scalar-relativistic PBE0 gives an isolated system of one neutral tin atom and one neutral thallium atom (lowest electronic state found, relative to the separate atoms) (remark: not checked against measurements; lacks spin-orbit coupling, which matters here) an interatomic potential at 2 Å of 3.742 eV, an interatomic potential at 2.2 Å of 0.608 eV, an interatomic potential at 2.4 Å of -1.016 eV and an interatomic potential at 2.6 Å of -1.722 eV.
scalar-relativistic LDA predicts that an isolated system of one neutral rhodium atom and one neutral osmium atom (lowest electronic state found, relative to the separate atoms) (remark: not checked against measurements; lacks spin-orbit coupling, which matters here) has an interatomic potential at 1.1 Å of 139.2 eV, an interatomic potential at 1.2 Å of 81.57 eV, an interatomic potential at 1.3 Å of 46.29 eV, an interatomic potential at 1.4 Å of 24.78 eV, an interatomic potential at 1.5 Å of 11.79 eV and an interatomic potential at 1.6 Å of 4.094 eV.
scalar-relativistic LDA gives an isolated pair of neutral Mo and Au atoms (lowest electronic state found, relative to the separate atoms) (remark: not checked against measurements) an interatomic potential at 0.35 Å of 11026.2 eV, an interatomic potential at 0.4 Å of 7573.6 eV, an interatomic potential at 0.45 Å of 5275.5 eV, an interatomic potential at 0.5 Å of 3748.4 eV, an interatomic potential at 0.6 Å of 2041.6 eV and an interatomic potential at 0.7 Å of 1183.3 eV.
scalar-relativistic CCSD(T) predicts that an isolated system of one neutral helium atom and one neutral scandium atom (lowest electronic state found, relative to the separate atoms) (remark: not checked against measurements) has an interatomic potential at 0.05 Å of 8563.2 eV, an interatomic potential at 0.07 Å of 5458.8 eV, an interatomic potential at 0.1 Å of 3252.6 eV, an interatomic potential at 0.125 Å of 2303.1 eV, an interatomic potential at 0.15 Å of 1718.1 eV and an interatomic potential at 0.2 Å of 1058.2 eV.
scalar-relativistic Hartree-Fock predicts that an isolated system of one neutral zirconium atom and one neutral molybdenum atom (lowest electronic state found, relative to the separate atoms) (remark: not checked against measurements) has an interatomic potential at 0.7 Å of 831.4 eV, an interatomic potential at 0.8 Å of 512.6 eV, an interatomic potential at 0.9 Å of 313.7 eV, an interatomic potential at 1 Å of 191.3 eV, an interatomic potential at 1.1 Å of 117.7 eV and an interatomic potential at 1.2 Å of 73.09 eV.
scalar-relativistic PBE0 predicts that an isolated system of one neutral scandium atom and one neutral manganese atom (lowest electronic state found, relative to the separate atoms) (remark: not checked against measurements) has an interatomic potential at 1.1 Å of 33.57 eV, an interatomic potential at 1.2 Å of 19.73 eV, an interatomic potential at 1.3 Å of 11.36 eV, an interatomic potential at 1.4 Å of 6.228 eV, an interatomic potential at 1.5 Å of 3.497 eV and an interatomic potential at 1.6 Å of 2.063 eV.
scalar-relativistic LDA predicts that an isolated system of one neutral calcium atom and one neutral rhenium atom (lowest electronic state found, relative to the separate atoms) (remark: not checked against measurements; lacks spin-orbit coupling, which matters here) has an interatomic potential at 1.6 Å of 5.801 eV, an interatomic potential at 1.8 Å of 0.902 eV, an interatomic potential at 2 Å of -0.892 eV, an interatomic potential at 2.2 Å of -1.449 eV and an interatomic potential at 2.4 Å of -1.507 eV.
scalar-relativistic PBE0 gives an isolated pair of neutral Fe and Rb atoms (lowest electronic state found, relative to the separate atoms) (remark: not checked against measurements) an interatomic potential at 1.2 Å of 45.01 eV, an interatomic potential at 1.3 Å of 29.11 eV, an interatomic potential at 1.4 Å of 18.99 eV, an interatomic potential at 1.5 Å of 12.54 eV, an interatomic potential at 1.6 Å of 8.498 eV and an interatomic potential at 1.8 Å of 3.901 eV.
scalar-relativistic r2SCAN predicts that an isolated system of one neutral strontium atom and one neutral ruthenium atom (lowest electronic state found, relative to the separate atoms) (remark: not checked against measurements) has an interatomic potential at 0.8 Å of 503.7 eV, an interatomic potential at 0.9 Å of 307.0 eV, an interatomic potential at 1 Å of 186.4 eV, an interatomic potential at 1.1 Å of 113.9 eV, an interatomic potential at 1.2 Å of 69.92 eV and an interatomic potential at 1.3 Å of 42.64 eV.
scalar-relativistic CCSD(T) gives an isolated system of one neutral neon atom and one neutral magnesium atom (lowest electronic state found, relative to the separate atoms) (remark: not checked against measurements) an interatomic potential at 1.4 Å of 4.983 eV, an interatomic potential at 1.5 Å of 3.347 eV, an interatomic potential at 1.6 Å of 2.344 eV, an interatomic potential at 1.8 Å of 1.302 eV, an interatomic potential at 2 Å of 0.817 eV and an interatomic potential at 2.2 Å of 0.541 eV.
scalar-relativistic PBE0 predicts that an isolated pair of neutral Ru and Pt atoms (lowest electronic state found, relative to the separate atoms) (remark: not checked against measurements; lacks spin-orbit coupling, which matters here) has an interatomic potential at 1.8 Å of 1.757 eV, an interatomic potential at 2 Å of -2.008 eV and an interatomic potential at 2.2 Å of -3.066 eV.
scalar-relativistic Hartree-Fock predicts that an isolated pair of neutral Pd and Tl atoms (lowest electronic state found, relative to the separate atoms) (remark: not checked against measurements; lacks spin-orbit coupling, which matters here) has an interatomic potential at 1.1 Å of 202.6 eV, an interatomic potential at 1.2 Å of 132.9 eV, an interatomic potential at 1.3 Å of 88.42 eV, an interatomic potential at 1.4 Å of 59.03 eV, an interatomic potential at 1.5 Å of 38.55 eV and an interatomic potential at 1.6 Å of 24.87 eV.